Calculated properties

1. the reaction CoCl2* + SiI3* → CoCl* + SiClI3* on Si-terminated CoSi2(111): rev-vdW-DF2 (remark: further bonds break past the saddle) Co–Cl distance in the transition state, breaking bond 2.44 Å, Cl-Si separation at the saddle point for the nascent bond 2.91 Å, transition-state imaginary-mode wavenumber with immobile slab atoms, sign dropped 93 cm^-1, net adsorbate charge at the transition state from Bader analysis -1.26 e, ZPE correction to the forward barrier -0.02 eV